DFT results

At the r2SCAN+rVV10 level, the (11-20) surface plane of NaVO₃ (sodium vanadium oxide) (space group No. 161) shows a surface energy per unit area of 0.92 J/m2. According to DFT-HSE06, Al₂Ge₃O₉ (space group No. 15) has a net magnetic moment μ of 0.00 Bohr magnetons per atom. According to optB86b-vdW, LiB2C2 (space group P-3m1) has an enthalpy of formation of -0.04 eV/atom. At the DFT-r2SCAN level, the (01-18) surface plane of V-W compound VW₄ (space group No. 166) shows a work function of 4.48 eV. According to r2SCAN+rVV10, TlNbSe₃ (thallium niobium selenide) (space group No. 19) has an E of 46 GPa. At the perturbation theory (r2SCAN) level, MgCdSb₄ (magnesium cadmium antimonide) (space group No. 20) shows an optical dielectric constant (AMSET input) of 19.3. At the PBEsol, for the best-conducting or the mean polarisation level, anti-ThCr2Si2-type La₂BiO₂ (wavelength: 633, thickness: 10) shows a lowest plasmon resonance energy (max-conductivity or avg. polarization) of 1.85 eV. According to Boltzmann equation in PET-MAD, on a structure that the potential relaxed and DFT didn't, ZnGaSbTe (space group R3m) (temperature: 300) has a mean phonon thermal conductivity κph at 300 K from the Peierls-Boltzmann equation with a learned interatomic potential of 18.33 W m⁻¹ K⁻¹, a κph at 300 K along the most thermally conductive direction, from the BTE using a machine learning potential (MLP) of 18.42 W m⁻¹ K⁻¹, a lattice thermal conductivity along the least conductive direction at 300 K (BTE, machine-learned potential) of 18.15 W m⁻¹ K⁻¹, a κL anisotropy (max/min) at 300 K from the phonon BTE with an ML potential of 1.01, an average isotopically pure lattice thermal conductivity at 300 K (BTE, machine-learning potential) of 18.87 W m⁻¹ K⁻¹ and an average fractional linewidth Γ/ω at T = 300 K from the phonon BTE with an ML potential of 0.70 %. At the DFT-r2SCAN level, the (001) surface of IrBe2 (space group I4/mmm) shows a work function of 3.91 eV. At the DFT-r2SCAN level, ZnTiN2 (space group P-4m2) shows an enthalpy of formation of -1.04 eV/atom. At the r2SCAN+rVV10 level, KCu₃S₂ (potassium copper sulfide) (space group No. 164) shows an orientation-averaged dn/dp of 64.97 10⁻³ per GPa, a stress-optical constant C_max of 56.85 per TPa, a max. AOFM for longitudinal acoustic waves of 165.26 10⁻¹⁵ s³/kg and a highest value of the Brillouin figure n⁷p²/(ρv) of 2646 10⁻⁹ m² s/kg. At the DFT-HSE06 level, KNa5V2O2S6 (space group P21/m) shows a volume of 22.5 A^3/atom. At the DFT-r2SCAN level, the (112) surface plane of BaCaSi₄ (barium calcium silicide) (space group No. 119) shows a surface energy per unit area of 0.54 J/m2. According to DFT-r2SCAN, Ga₄GeO₄ (space group No. 82) (temperature: 300) has a c-axis lattice thermal conductivity at 300 K from the Boltzmann transport equation with r2SCAN of 17.46 W m⁻¹ K⁻¹. At the DFT-r2SCAN level, the Mo-Zn-Al compound MoZnAl₂ (space group No. 139) shows a volume of 14.6 A^3/atom. According to DFT-r2SCAN, MnFe₂GeN (space group No. 140) has a volumetric mass density of 7.12 g/cm^3, an energy above the lowest-energy combination of other phases of 110 meV atom⁻¹, an atomisation energy per atom of 4.41 eV/atom and a D(EF) of 0.44 per eV per atom. According to DFT-r2SCAN, the Hf-Mn-Co-Al compound HfMnCo₄Al₂ (space group No. 123) has a volume of 12.4 A^3/atom. At the DFT-r2SCAN level, BaWO3F2 (space group P21/c) shows a modulus of rigidity of 25 GPa and an E of 63 GPa. According to DFT-HSE06, TlLaMo₂O₈ (thallium lanthanum molybdenum oxide) (space group No. 82) has a calculated E_gap of 3.05 eV. At the DFT-HSE06 level, PdPt4S5 (space group P42/m) shows a calculated E_gap of 1.52 eV. According to r2SCAN+D4, Bi₂GeSe₄ (space group No. 8) has a volume of 27.5 A^3/atom. At the r2SCAN+U level, BeTi₂B₂O₈ (space group No. 121) shows an enthalpy of formation of -2.96 eV/atom. At the PBEsol with the coupling to phonons level, Sc2Hf4C7 (space group I4/mmm) shows an electronic specific heat coefficient γ of 9.15 mJ/(mol K²). According to DFT-r2SCAN, LaRh₂B₂ (lanthanum rhodium boride) (space group No. 70) has an incompressibility of 171 GPa.